rhombohedral CrMo4 in R-3m by PET-OMat-S (machine-learned potential) -> shear modulus (Hill average) 104.9 GPa, Young's modulus (Hill average) 274.7 GPa, elastic constant C11 373.7 GPa, elastic constant C12 165.1 GPa, elastic constant C13 179.7 GPa, elastic constant C33 360.3 GPa
orthorhombic VZr2CN2 in Imm2 by PET-OMAD-S (machine-learned potential) -> shear modulus (Hill average) 140.8 GPa, Young's modulus (Hill average) 352.8 GPa, Poisson's ratio (Hill average) 0.253, longitudinal speed of sound in a polycrystal 7.858 km/s, transverse speed of sound in a polycrystal 4.521 km/s, elastic Debye temperature 672.5 K
tetragonal Ca2MgNAs in P4/mmm by PET-OMAD-S (machine-learned potential) -> shear modulus (Hill average) 58.87 GPa, Young's modulus (Hill average) 139.2 GPa, elastic constant C11 155.2 GPa, elastic constant C12 15.32 GPa, elastic constant C13 39.13 GPa, elastic constant C33 161.7 GPa
rhombohedral Ga4AlN5 in R3m by PET-OMAD-S (machine-learned potential) -> shear modulus (Hill average) 102.3 GPa, Young's modulus (Hill average) 258.8 GPa, elastic constant C11 347.2 GPa, elastic constant C12 114.4 GPa, elastic constant C13 87.09 GPa, elastic constant C33 376.1 GPa
AlAsO4 in Cmmm by SevenNet-l3i5 (machine-learned potential) -> shear modulus (Hill average) 133.3 GPa, Young's modulus (Hill average) 328.4 GPa, Poisson's ratio (Hill average) 0.232, longitudinal speed of sound in a polycrystal 8.804 km/s, transverse speed of sound in a polycrystal 5.199 km/s, elastic Debye temperature 815.1 K
monoclinic ZnC2N2S2 in C2/m by rVV10 -> shear modulus (Hill average) 10.72 GPa, Young's modulus (Hill average) 28.05 GPa, Poisson's ratio (Hill average) 0.309
HgZn7S6Te2 in P3m1 by Stillinger-Weber (force field) -> shear modulus (Hill average) 34.67 GPa, Young's modulus (Hill average) 93.36 GPa, elastic constant C11 175.7 GPa, elastic constant C12 90.40 GPa, elastic constant C13 67.42 GPa, elastic constant C33 129.3 GPa
η-Ti3N2 in R-3m by MACE-MPA-0 (machine-learned potential) -> shear modulus (Hill average) 74.97 GPa, Young's modulus (Hill average) 199.9 GPa, elastic constant C11 406.0 GPa, elastic constant C12 90.95 GPa, elastic constant C13 101.8 GPa, elastic constant C33 397.8 GPa
trigonal LiAu2ZnAl in P3m1 by SevenNet-0 (machine-learned potential) -> shear modulus (Hill average) 13.07 GPa, Young's modulus (Hill average) 36.95 GPa, elastic constant C11 84.69 GPa, elastic constant C12 54.77 GPa, elastic constant C13 59.18 GPa, elastic constant C33 156.6 GPa
monoclinic Zn2Cd3SeS4 in Cm by PET-MAD-S 1.6 (machine-learned potential) -> shear modulus (Hill average) 21.24 GPa, Young's modulus (Hill average) 57.23 GPa, Poisson's ratio (Hill average) 0.347, longitudinal speed of sound in a polycrystal 4.364 km/s, transverse speed of sound in a polycrystal 2.110 km/s, elastic Debye temperature 246.5 K
cubic TiTaWAl in F-43m by DFT (PBEsol) -> shear modulus (Hill average) 61.52 GPa, Young's modulus (Hill average) 166.7 GPa, elastic constant C11 234.1 GPa, elastic constant C12 169.2 GPa, elastic constant C44 94.24 GPa, Poisson's ratio (Hill average) 0.354
hexagonal Zr2As in P-62m by PET-MAD-S 1.6 (machine-learned potential) -> shear modulus (Hill average) 57.14 GPa, Young's modulus (Hill average) 147.9 GPa, elastic constant C11 196.7 GPa, elastic constant C12 81.62 GPa, elastic constant C13 89.55 GPa, elastic constant C33 166.3 GPa